| compound | system | method | remark | quadrupole coupling eQVzz/h of ⁴⁵Sc [MHz] |
|---|---|---|---|---|
| wurtzite AlN | substitutional Sc impurity at the Al site next to a substitutional Ti impurity at the Al site, charge -1, spin 1, about Cs symmetry, nucleus: Sc with 4 N at 2.05 to 2.09 Å, part of the defect, 2.85 Å from the atom with the most spin | PBEsol on HSE06 geometries | not checked against measurements | 7.38 |